Relaxed structures from a DFT study of Mo(C6H6)2 adsorbed on Mo(321) precovered with 10.8 NH per nm²

They can include metastable forms and reference structures, such as a clean host or a free molecule. Learned potentials proposed many of the starting structures, and made any amorphous part.

A slab (C12H30Mo100N18), relaxed in rev-vdW-DF2 with the first 45 atoms held:
160
Lattice="13.6343 0 0 -5.9991 12.2436 0 0 0 30" pbc="T T F"
Mo 0 0 6
Mo 2.363 1.36 6
Mo 4.727 2.721 6
Mo 7.09 4.081 6
Mo 9.453 5.442 6
Mo -1.818 6.802 6
Mo 0.545 8.162 6
Mo 2.909 9.523 6
Mo 5.272 10.883 6
Mo 9.271 0.291 6.841
Mo 11.635 1.652 6.841
Mo 0.364 3.012 6.841
Mo 2.727 4.373 6.841
Mo 5.09 5.733 6.841
Mo 7.453 7.093 6.841
Mo -3.818 8.454 6.841
Mo -1.454 9.814 6.841
Mo 0.909 11.175 6.841
Mo 4.908 0.583 7.683
Mo 7.272 1.943 7.683
Mo 9.635 3.304 7.683
Mo -1.636 4.664 7.683
Mo 0.727 6.025 7.683
Mo 3.09 7.385 7.683
Mo 5.454 8.745 7.683
Mo 7.817 10.106 7.683
Mo -3.454 11.466 7.683
Mo 0.545 0.875 8.525
Mo 2.909 2.235 8.525
Mo 5.272 3.595 8.525
Mo 7.635 4.956 8.525
Mo 9.998 6.316 8.525
Mo -1.272 7.677 8.525
Mo 1.091 9.037 8.525
Mo 3.454 10.397 8.525
Mo 5.817 11.758 8.525
Mo 9.817 1.166 9.366
Mo 12.18 2.526 9.366
Mo 0.909 3.887 9.366
Mo 3.272 5.247 9.366
Mo 5.636 6.608 9.366
Mo 7.999 7.968 9.366
Mo -3.272 9.328 9.366
Mo -0.909 10.689 9.366
Mo 1.454 12.049 9.366
Mo 3.091 0.107 10.198
Mo 5.454 1.467 10.196
Mo 7.817 2.827 10.197
Mo 10.181 4.189 10.198
Mo -1.09 5.549 10.199
Mo 1.273 6.908 10.198
Mo 3.637 8.269 10.198
Mo 6 9.63 10.198
Mo -5.271 10.99 10.198
Mo 12.386 0.414 11.019
Mo 1.113 1.774 11.021
Mo 3.477 3.134 11.022
Mo 5.84 4.493 11.022
Mo 8.203 5.854 11.021
Mo -3.068 7.215 11.022
Mo -0.705 8.575 11.02
Mo 1.657 9.934 11.018
Mo 4.022 11.296 11.018
Mo 7.999 0.679 11.94
Mo 10.364 2.039 11.937
Mo -0.908 3.398 11.943
Mo 1.455 4.758 11.943
Mo 3.818 6.119 11.942
Mo 6.182 7.479 11.942
Mo 8.545 8.839 11.943
Mo -2.726 10.2 11.942
Mo -0.363 11.562 11.939
Mo 3.665 1.036 12.762
Mo 6.034 2.397 12.767
Mo 8.396 3.755 12.769
Mo 10.756 5.119 12.763
Mo -0.514 6.48 12.764
Mo 1.848 7.839 12.763
Mo 4.211 9.2 12.762
Mo 6.576 10.56 12.764
Mo -4.697 11.92 12.764
Mo 2.225 10.823 13.546
Mo 4.589 12.181 13.545
Mo 12.951 1.295 13.558
Mo 1.68 2.656 13.559
Mo 4.043 4.017 13.558
Mo 6.407 5.379 13.557
Mo 8.771 6.738 13.557
Mo -2.5 8.1 13.558
Mo -0.137 9.462 13.556
Mo 5.889 0.121 14.433
Mo 10.621 2.839 14.432
Mo -0.65 4.197 14.438
Mo 1.713 5.559 14.437
Mo 4.075 6.92 14.437
Mo 6.438 8.278 14.438
Mo 8.801 9.639 14.438
Mo -2.472 10.999 14.439
Mo 8.248 1.481 14.458
N 6.317 2.062 14.848
N 3.968 0.689 14.857
N 8.701 3.418 14.857
N 11.063 4.77 14.856
N -0.209 6.131 14.856
N 2.153 7.492 14.856
N 4.516 8.854 14.855
N 6.879 10.211 14.856
N -4.393 11.572 14.857
N 11.527 1.044 15.006
N 0.261 2.403 15.012
N 2.626 3.765 15.011
N 4.989 5.126 15.01
N 7.353 6.485 15.011
N 9.716 7.846 15.011
N -1.555 9.209 15.012
N 0.81 10.573 15.001
N 3.172 11.925 14.99
H 1.258 0.002 15.549
H 3.616 1.364 15.546
H 5.961 2.726 15.546
H 8.367 4.11 15.539
H 10.715 5.445 15.547
H -0.556 6.804 15.549
H 1.807 8.168 15.547
H 4.169 9.529 15.546
H 6.529 10.884 15.548
H 11.53 0.819 16.008
H 0.284 2.194 16.018
H 2.65 3.557 16.018
H 5.013 4.918 16.017
H 7.377 6.278 16.018
H 9.74 7.638 16.017
H -1.526 8.999 16.017
H 0.864 10.387 16.009
H 3.206 11.728 15.997
H 7.747 2.624 17.394
H 6.167 0.686 17.67
C 8.133 1.644 17.685
H 10.204 2.328 17.824
C 7.236 0.551 17.861
C 9.524 1.481 17.95
C 1.736 11.528 18.279
C 10.023 0.21 18.358
H 1.048 10.69 18.426
C 3.13 11.355 18.518
H 11.089 0.079 18.563
H 3.512 10.384 18.844
Mo 8.385 0.835 19.804
H 7.396 3.594 20.73
H 5.704 1.752 20.991
C 7.712 2.605 21.069
C 6.755 1.564 21.221
H 9.82 3.149 21.225
C 9.083 2.354 21.354
C 7.169 0.274 21.651
H 0.437 11.714 21.75
C 9.497 1.063 21.781
C 8.541 0.02 21.927
H 10.552 0.869 21.984
H 2.862 11.271 22.249

A slab (C12H30Mo100N18), relaxed in rev-vdW-DF2 with the first 45 atoms held:
160
Lattice="13.6343 0 0 -5.9991 12.2436 0 0 0 30" pbc="T T F"
Mo 0 0 6
Mo 2.363 1.36 6
Mo 4.727 2.721 6
Mo 7.09 4.081 6
Mo 9.453 5.442 6
Mo -1.818 6.802 6
Mo 0.545 8.162 6
Mo 2.909 9.523 6
Mo 5.272 10.883 6
Mo 9.271 0.291 6.841
Mo 11.635 1.652 6.841
Mo 0.364 3.012 6.841
Mo 2.727 4.373 6.841
Mo 5.09 5.733 6.841
Mo 7.453 7.093 6.841
Mo -3.818 8.454 6.841
Mo -1.454 9.814 6.841
Mo 0.909 11.175 6.841
Mo 4.908 0.583 7.683
Mo 7.272 1.943 7.683
Mo 9.635 3.304 7.683
Mo -1.636 4.664 7.683
Mo 0.727 6.025 7.683
Mo 3.09 7.385 7.683
Mo 5.454 8.745 7.683
Mo 7.817 10.106 7.683
Mo -3.454 11.466 7.683
Mo 0.545 0.875 8.525
Mo 2.909 2.235 8.525
Mo 5.272 3.595 8.525
Mo 7.635 4.956 8.525
Mo 9.998 6.316 8.525
Mo -1.272 7.677 8.525
Mo 1.091 9.037 8.525
Mo 3.454 10.397 8.525
Mo 5.817 11.758 8.525
Mo 9.817 1.166 9.366
Mo 12.18 2.526 9.366
Mo 0.909 3.887 9.366
Mo 3.272 5.247 9.366
Mo 5.636 6.608 9.366
Mo 7.999 7.968 9.366
Mo -3.272 9.328 9.366
Mo -0.909 10.689 9.366
Mo 1.454 12.049 9.366
Mo 3.091 0.107 10.198
Mo 5.454 1.467 10.196
Mo 7.817 2.827 10.197
Mo 10.181 4.189 10.198
Mo -1.09 5.549 10.199
Mo 1.273 6.908 10.198
Mo 3.637 8.269 10.198
Mo 6 9.63 10.198
Mo -5.271 10.99 10.198
Mo 12.386 0.414 11.019
Mo 1.114 1.774 11.021
Mo 3.477 3.134 11.022
Mo 5.84 4.493 11.022
Mo 8.203 5.854 11.021
Mo -3.068 7.215 11.021
Mo -0.705 8.575 11.021
Mo 1.657 9.934 11.018
Mo 4.022 11.296 11.018
Mo 8 0.679 11.94
Mo 10.364 2.039 11.937
Mo -0.908 3.398 11.943
Mo 1.455 4.758 11.943
Mo 3.818 6.119 11.942
Mo 6.182 7.479 11.942
Mo 8.545 8.839 11.943
Mo -2.726 10.2 11.942
Mo -0.363 11.562 11.94
Mo 3.666 1.036 12.762
Mo 6.034 2.397 12.767
Mo 8.396 3.755 12.769
Mo 10.757 5.119 12.763
Mo -0.514 6.48 12.764
Mo 1.848 7.839 12.763
Mo 4.211 9.2 12.762
Mo 6.576 10.56 12.764
Mo -4.697 11.92 12.764
Mo 2.225 10.823 13.546
Mo 4.59 12.181 13.545
Mo 12.951 1.295 13.557
Mo 1.68 2.656 13.559
Mo 4.044 4.017 13.558
Mo 6.407 5.378 13.557
Mo 8.771 6.738 13.557
Mo -2.5 8.1 13.558
Mo -0.137 9.461 13.557
Mo 5.889 0.12 14.434
Mo 10.621 2.84 14.431
Mo -0.649 4.198 14.438
Mo 1.713 5.559 14.437
Mo 4.075 6.92 14.437
Mo 6.438 8.278 14.438
Mo 8.801 9.639 14.438
Mo -2.471 10.999 14.439
Mo 8.249 1.482 14.459
N 6.317 2.061 14.849
N 3.968 0.689 14.857
N 8.7 3.42 14.855
N 11.064 4.77 14.856
N -0.209 6.131 14.856
N 2.154 7.492 14.856
N 4.517 8.854 14.855
N 6.879 10.211 14.856
N -4.393 11.572 14.857
N 11.527 1.045 15.005
N 0.261 2.403 15.012
N 2.626 3.765 15.011
N 4.989 5.125 15.01
N 7.353 6.485 15.011
N 9.716 7.846 15.011
N -1.554 9.208 15.012
N 0.81 10.572 15.002
N 3.173 11.925 14.99
H 1.258 0.002 15.549
H 3.617 1.364 15.546
H 5.959 2.724 15.547
H 8.368 4.111 15.539
H 10.715 5.445 15.547
H -0.556 6.804 15.549
H 1.807 8.167 15.547
H 4.17 9.528 15.547
H 6.529 10.884 15.548
H 11.527 0.821 16.007
H 0.284 2.194 16.018
H 2.65 3.557 16.018
H 5.013 4.918 16.017
H 7.377 6.278 16.018
H 9.741 7.638 16.017
H -1.526 8.999 16.017
H 0.863 10.382 16.01
H 3.207 11.728 15.997
H 7.712 2.615 17.377
H 6.247 0.59 17.668
C 8.154 1.661 17.673
H 10.183 2.464 17.802
C 7.322 0.519 17.859
C 9.553 1.581 17.936
C 1.896 11.53 18.284
C 10.125 0.344 18.355
H 1.259 10.653 18.437
C 3.298 11.44 18.524
H 11.197 0.278 18.562
H 3.736 10.496 18.858
Mo 8.453 0.883 19.798
H 7.27 3.573 20.699
H 5.716 1.616 20.983
C 7.657 2.613 21.047
C 6.778 1.507 21.211
H 9.721 3.31 21.193
C 9.043 2.465 21.331
C 7.286 0.254 21.652
C 9.551 1.211 21.77
H 0.614 11.645 21.761
C 8.673 0.103 21.928
H 10.618 1.095 21.971
H 3.064 11.382 22.259

A slab (C12H30Mo100N18), relaxed in rev-vdW-DF2 with the first 45 atoms held:
160
Lattice="13.6343 0 0 -5.9991 12.2436 0 0 0 30" pbc="T T F"
Mo 0 0 6
Mo 2.363 1.36 6
Mo 4.727 2.721 6
Mo 7.09 4.081 6
Mo 9.453 5.442 6
Mo -1.818 6.802 6
Mo 0.545 8.162 6
Mo 2.909 9.523 6
Mo 5.272 10.883 6
Mo 9.271 0.291 6.841
Mo 11.635 1.652 6.841
Mo 0.364 3.012 6.841
Mo 2.727 4.373 6.841
Mo 5.09 5.733 6.841
Mo 7.453 7.093 6.841
Mo -3.818 8.454 6.841
Mo -1.454 9.814 6.841
Mo 0.909 11.175 6.841
Mo 4.908 0.583 7.683
Mo 7.272 1.943 7.683
Mo 9.635 3.304 7.683
Mo -1.636 4.664 7.683
Mo 0.727 6.025 7.683
Mo 3.09 7.385 7.683
Mo 5.454 8.745 7.683
Mo 7.817 10.106 7.683
Mo -3.454 11.466 7.683
Mo 0.545 0.875 8.525
Mo 2.909 2.235 8.525
Mo 5.272 3.595 8.525
Mo 7.635 4.956 8.525
Mo 9.998 6.316 8.525
Mo -1.272 7.677 8.525
Mo 1.091 9.037 8.525
Mo 3.454 10.397 8.525
Mo 5.817 11.758 8.525
Mo 9.817 1.166 9.366
Mo 12.18 2.526 9.366
Mo 0.909 3.887 9.366
Mo 3.272 5.247 9.366
Mo 5.636 6.608 9.366
Mo 7.999 7.968 9.366
Mo -3.272 9.328 9.366
Mo -0.909 10.689 9.366
Mo 1.454 12.049 9.366
Mo 3.076 0.103 10.21
Mo 5.439 1.453 10.233
Mo 7.779 2.804 10.198
Mo 10.15 4.164 10.2
Mo -1.109 5.531 10.179
Mo 1.243 6.895 10.171
Mo 3.62 8.256 10.178
Mo 6.005 9.627 10.201
Mo -5.235 10.985 10.201
Mo 12.365 0.402 11.034
Mo 1.101 1.753 11.04
Mo 5.819 4.453 11.01
Mo 8.18 5.804 11.041
Mo -3.08 7.191 11.049
Mo 1.631 9.919 11.04
Mo 3.974 11.284 11.018
Mo 3.441 3.121 11.093
Mo -0.722 8.556 11.053
Mo 7.938 0.691 11.938
Mo 10.278 2.075 11.879
Mo -0.915 3.425 11.892
Mo 1.436 4.756 11.906
Mo 3.764 6.168 11.864
Mo 6.157 7.452 11.883
Mo 8.544 8.813 11.902
Mo -2.736 10.212 11.945
Mo -0.392 11.562 11.928
Mo 6.653 10.481 12.654
Mo 3.603 0.981 12.752
Mo 5.981 2.351 12.808
Mo 8.318 3.701 12.821
Mo 10.774 5.09 12.78
Mo -0.443 6.475 12.777
Mo 1.896 7.849 12.773
Mo 4.281 9.22 12.757
Mo -4.731 11.854 12.871
Mo 12.846 1.359 13.381
Mo 4.04 4.071 13.501
Mo 6.181 5.423 13.498
Mo 4.49 12.122 13.533
Mo 8.646 6.648 13.614
Mo -2.587 8.031 13.608
Mo 2.112 10.807 13.593
Mo -0.263 9.468 13.654
Mo 1.697 2.515 13.765
N 2.936 8.841 14.249
N 5.349 10.263 14.227
N 9.389 4.712 14.272
N -1.766 5.991 14.276
N 0.621 7.374 14.298
Mo 5.977 0.117 14.507
Mo 10.731 2.752 14.513
Mo 1.817 5.515 14.543
Mo 8.926 9.504 14.467
Mo -2.369 11.022 14.452
Mo 8.273 1.475 14.621
Mo -0.604 4.242 14.558
Mo 4.09 7.009 14.575
Mo 6.516 8.255 14.552
N 11.52 0.933 14.927
C 0.693 0.751 14.995
N 7.208 6.357 15.015
N 3.14 11.843 15.027
N 2.852 3.64 15.089
N 9.708 7.661 15.076
N -1.653 9.175 15.113
N 0.757 10.537 15.116
H -0.388 1.004 15.196
H 9.364 4.715 15.301
H -2.004 6.209 15.253
H 0.408 7.575 15.282
H 2.79 8.961 15.26
H 5.25 10.222 15.252
C -5.222 11.522 15.256
Mo 4.089 1.795 15.451
H 7.433 11.208 15.643
H 5.634 4.338 15.76
H 11.614 0.645 15.909
C 1.321 1.646 15.93
N 9.502 2.261 15.931
N 11.829 3.62 15.941
N 7.59 9.033 15.929
N 0.503 5 15.969
H 7.263 6.087 16.004
N 2.88 6.422 15.976
N 5.149 7.819 15.966
C -4.045 11.04 16.021
H 3.287 11.566 16.007
C 7.043 2.692 16.149
C 5.688 3.296 16.097
H 2.714 3.885 16.078
H 9.782 7.412 16.071
H -1.613 8.883 16.099
H 0.908 10.274 16.1
H 0.733 2.486 16.316
C 7.072 1.286 16.504
C -3.102 12.072 16.494
H 7.747 3.376 16.638
C 2.39 1.17 16.738
C 5.719 0.729 16.797
H -4.213 10.295 16.812
H 9.463 2.434 16.942
H 11.746 3.698 16.962
H 0.42 5.147 16.982
H 2.73 6.614 16.973
H 5.131 7.835 16.992
H 7.617 9.002 16.955
H -0.317 11.928 17.136
H 7.845 0.901 17.183
C 4.871 2.981 17.239
H -2.428 11.693 17.268
C 4.869 1.616 17.574
H 2.451 1.587 17.745
H 4.227 3.701 17.753
H 4.28 1.227 18.403

A slab (C12H30Mo100N18), relaxed in rev-vdW-DF2 with the first 45 atoms held:
160
Lattice="13.6343 0 0 -5.9991 12.2436 0 0 0 30" pbc="T T F"
Mo 0 0 6
Mo 2.363 1.36 6
Mo 4.727 2.721 6
Mo 7.09 4.081 6
Mo 9.453 5.442 6
Mo -1.818 6.802 6
Mo 0.545 8.162 6
Mo 2.909 9.523 6
Mo 5.272 10.883 6
Mo 9.271 0.291 6.841
Mo 11.635 1.652 6.841
Mo 0.364 3.012 6.841
Mo 2.727 4.373 6.841
Mo 5.09 5.733 6.841
Mo 7.453 7.093 6.841
Mo -3.818 8.454 6.841
Mo -1.454 9.814 6.841
Mo 0.909 11.175 6.841
Mo 4.908 0.583 7.683
Mo 7.272 1.943 7.683
Mo 9.635 3.304 7.683
Mo -1.636 4.664 7.683
Mo 0.727 6.025 7.683
Mo 3.09 7.385 7.683
Mo 5.454 8.745 7.683
Mo 7.817 10.106 7.683
Mo -3.454 11.466 7.683
Mo 0.545 0.875 8.525
Mo 2.909 2.235 8.525
Mo 5.272 3.595 8.525
Mo 7.635 4.956 8.525
Mo 9.998 6.316 8.525
Mo -1.272 7.677 8.525
Mo 1.091 9.037 8.525
Mo 3.454 10.397 8.525
Mo 5.817 11.758 8.525
Mo 9.817 1.166 9.366
Mo 12.18 2.526 9.366
Mo 0.909 3.887 9.366
Mo 3.272 5.247 9.366
Mo 5.636 6.608 9.366
Mo 7.999 7.968 9.366
Mo -3.272 9.328 9.366
Mo -0.909 10.689 9.366
Mo 1.454 12.049 9.366
Mo 3.092 0.107 10.198
Mo 5.454 1.467 10.198
Mo 7.818 2.828 10.197
Mo 10.181 4.188 10.197
Mo -1.089 5.549 10.198
Mo 1.273 6.909 10.198
Mo 3.636 8.269 10.198
Mo 6 9.629 10.198
Mo -5.27 10.99 10.197
Mo 12.385 0.413 11.02
Mo 1.114 1.775 11.022
Mo 3.475 3.135 11.023
Mo 5.838 4.494 11.021
Mo 8.204 5.854 11.02
Mo -3.067 7.215 11.021
Mo -0.705 8.576 11.022
Mo 1.659 9.935 11.022
Mo 4.022 11.296 11.021
Mo 8.001 0.676 11.94
Mo 10.363 2.037 11.941
Mo -0.908 3.399 11.939
Mo 1.456 4.758 11.945
Mo 3.818 6.118 11.942
Mo 6.182 7.479 11.94
Mo 8.546 8.838 11.94
Mo -2.725 10.2 11.942
Mo -0.362 11.561 11.943
Mo 3.665 1.042 12.766
Mo 6.028 2.399 12.757
Mo 8.394 3.759 12.762
Mo 10.756 5.118 12.762
Mo -0.514 6.481 12.763
Mo 1.848 7.839 12.764
Mo 4.213 9.199 12.764
Mo 6.575 10.559 12.762
Mo -4.696 11.921 12.758
Mo 12.951 1.296 13.554
Mo 1.681 2.658 13.565
Mo 4.042 4.019 13.568
Mo 6.408 5.379 13.553
Mo 8.771 6.734 13.557
Mo -2.499 8.097 13.558
Mo -0.137 9.458 13.559
Mo 2.228 10.814 13.559
Mo 4.593 12.176 13.556
Mo 5.896 0.113 14.434
Mo 8.266 1.467 14.428
Mo 10.622 2.835 14.435
Mo -0.653 4.203 14.432
Mo 1.712 5.559 14.44
Mo 4.074 6.921 14.434
Mo 6.44 8.276 14.436
Mo 8.807 9.632 14.43
Mo -2.468 10.999 14.436
N 6.348 2.052 14.834
N -4.401 11.566 14.84
N 3.974 0.693 14.853
N 8.698 3.403 14.85
N 11.058 4.769 14.855
N -0.211 6.134 14.856
N 2.153 7.493 14.857
N 4.52 8.853 14.855
N 6.886 10.208 14.851
N 11.535 1.042 15.009
N 0.25 2.409 15.009
N 2.621 3.767 15.022
N 4.996 5.132 15.01
N 7.353 6.485 15.009
N 9.718 7.841 15.011
N -1.554 9.205 15.012
N 0.81 10.565 15.014
N 3.177 11.921 15.011
H 6.041 2.751 15.517
H -4.778 12.212 15.54
H 3.652 1.357 15.566
H 8.349 4.065 15.553
H 10.709 5.438 15.55
H -0.557 6.805 15.551
H 1.807 8.165 15.551
H 4.176 9.525 15.55
H 6.547 10.88 15.55
H 11.563 0.832 16.015
H 0.222 2.206 16.015
H 2.63 3.553 16.028
H 5.05 4.974 16.023
H 7.378 6.273 16.015
H 9.742 7.636 16.018
H -1.53 8.993 16.018
H 0.833 10.354 16.02
H 3.201 11.714 16.018
H 1.829 1.299 16.979
H 4.699 3.162 16.989
H -2.805 11.469 17.326
H 6.109 1.127 17.407
C 2.006 0.932 17.993
C 4.944 2.872 18.014
C -3.209 12.005 18.192
C 5.733 1.711 18.252
H 3.821 4.515 18.919
H 0.9 2.554 18.953
C 1.49 1.647 19.109
C 4.436 3.631 19.106
Mo 3.748 1.474 19.34
C -2.939 11.551 19.511
C 6.008 1.307 19.587
H -2.325 10.66 19.666
H 6.6 0.408 19.771
C 1.764 1.192 20.428
C 4.714 3.223 20.44
C 2.548 0.022 20.629
C 5.498 2.061 20.68
H 1.381 1.746 21.287
H 4.314 3.796 21.279
H -3.231 11.925 21.643
H 5.7 1.741 21.704

A slab (C12H30Mo100N18), relaxed in rev-vdW-DF2 with the first 45 atoms held:
160
Lattice="13.6343 0 0 -5.9991 12.2436 0 0 0 30" pbc="T T F"
Mo 0 0 6
Mo 2.363 1.36 6
Mo 4.727 2.721 6
Mo 7.09 4.081 6
Mo 9.453 5.442 6
Mo -1.818 6.802 6
Mo 0.545 8.162 6
Mo 2.909 9.523 6
Mo 5.272 10.883 6
Mo 9.271 0.291 6.841
Mo 11.635 1.652 6.841
Mo 0.364 3.012 6.841
Mo 2.727 4.373 6.841
Mo 5.09 5.733 6.841
Mo 7.453 7.093 6.841
Mo -3.818 8.454 6.841
Mo -1.454 9.814 6.841
Mo 0.909 11.175 6.841
Mo 4.908 0.583 7.683
Mo 7.272 1.943 7.683
Mo 9.635 3.304 7.683
Mo -1.636 4.664 7.683
Mo 0.727 6.025 7.683
Mo 3.09 7.385 7.683
Mo 5.454 8.745 7.683
Mo 7.817 10.106 7.683
Mo -3.454 11.466 7.683
Mo 0.545 0.875 8.525
Mo 2.909 2.235 8.525
Mo 5.272 3.595 8.525
Mo 7.635 4.956 8.525
Mo 9.998 6.316 8.525
Mo -1.272 7.677 8.525
Mo 1.091 9.037 8.525
Mo 3.454 10.397 8.525
Mo 5.817 11.758 8.525
Mo 9.817 1.166 9.366
Mo 12.18 2.526 9.366
Mo 0.909 3.887 9.366
Mo 3.272 5.247 9.366
Mo 5.636 6.608 9.366
Mo 7.999 7.968 9.366
Mo -3.272 9.328 9.366
Mo -0.909 10.689 9.366
Mo 1.454 12.049 9.366
Mo 3.092 0.106 10.196
Mo 5.456 1.468 10.198
Mo 7.819 2.828 10.198
Mo 10.181 4.188 10.199
Mo -1.09 5.549 10.199
Mo 1.273 6.91 10.198
Mo 3.637 8.27 10.198
Mo 6 9.63 10.199
Mo -5.271 10.989 10.197
Mo 12.384 0.413 11.021
Mo 1.113 1.773 11.018
Mo 3.478 3.135 11.018
Mo 5.841 4.495 11.021
Mo 8.203 5.854 11.022
Mo -3.068 7.214 11.022
Mo -0.704 8.575 11.022
Mo 1.659 9.935 11.021
Mo 4.022 11.296 11.021
Mo 8 0.677 11.942
Mo 10.363 2.037 11.943
Mo -0.909 3.398 11.941
Mo 1.455 4.76 11.939
Mo 3.819 6.119 11.942
Mo 6.182 7.479 11.943
Mo 8.546 8.839 11.942
Mo -2.725 10.199 11.942
Mo -0.362 11.56 11.942
Mo 3.667 1.038 12.755
Mo 6.031 2.398 12.762
Mo 8.393 3.758 12.765
Mo 10.756 5.118 12.766
Mo -0.515 6.477 12.765
Mo 1.849 7.839 12.765
Mo 4.212 9.2 12.765
Mo 6.575 10.56 12.764
Mo -4.697 11.92 12.758
Mo 1.681 2.656 13.545
Mo 12.953 1.295 13.556
Mo 4.045 4.017 13.554
Mo 6.407 5.377 13.559
Mo 8.771 6.738 13.559
Mo -2.5 8.096 13.558
Mo -0.136 9.456 13.558
Mo 2.227 10.819 13.558
Mo 4.59 12.18 13.559
Mo 5.893 0.113 14.436
Mo 8.257 1.476 14.438
Mo 10.621 2.835 14.439
Mo -0.65 4.194 14.439
Mo 1.713 5.557 14.436
Mo 4.076 6.918 14.438
Mo 6.44 8.279 14.439
Mo 8.805 9.639 14.437
Mo -2.466 10.996 14.433
N 3.967 0.693 14.834
N -4.39 11.576 14.841
N 6.334 2.046 14.856
N 8.699 3.409 14.857
N 11.063 4.768 14.858
N -0.208 6.127 14.859
N 2.155 7.489 14.858
N 4.518 8.851 14.857
N 6.884 10.212 14.858
N 11.537 1.043 15.013
N 0.266 2.407 15.002
N 2.621 3.765 14.999
N 4.987 5.123 15.011
N 7.353 6.485 15.012
N 9.717 7.845 15.012
N -1.553 9.203 15.012
N 0.81 10.565 15.011
N 3.172 11.926 15.012
H 1.277 0.009 15.538
H 3.616 1.356 15.533
H 5.982 2.723 15.543
H 6.536 10.89 15.545
H 8.353 4.082 15.55
H 10.716 5.441 15.551
H -0.555 6.8 15.551
H 1.809 8.162 15.551
H 4.171 9.523 15.55
H 11.571 0.839 16.02
H 0.322 2.198 16.006
H 2.63 3.53 15.999
H 5.007 4.912 16.017
H 7.378 6.277 16.018
H 9.744 7.635 16.018
H -1.527 8.99 16.017
H 0.834 10.353 16.017
H 3.197 11.718 16.018
H -2.59 11.971 17.688
C 2.783 0.591 17.929
H 4.454 1.999 17.943
H -5.068 11.68 17.999
C 1.379 0.429 18.096
C 3.373 1.881 18.063
C 0.563 1.558 18.401
C 2.557 3.01 18.368
H -0.514 1.432 18.544
C 1.152 2.848 18.536
H 3.01 3.998 18.485
H 0.528 3.714 18.769
Mo 2.214 1.428 19.961
H -1.971 11.476 21.105
C 3.357 0.052 21.37
H 4.935 1.561 21.38
H -4.427 11.039 21.411
C 3.869 1.369 21.525
C -4.032 12.049 21.542
C 1.09 0.876 21.867
C 2.992 2.44 21.85
H 0.021 0.688 21.987
C 1.602 2.193 22.02
H 3.386 3.453 21.957
H 0.927 3.018 22.258
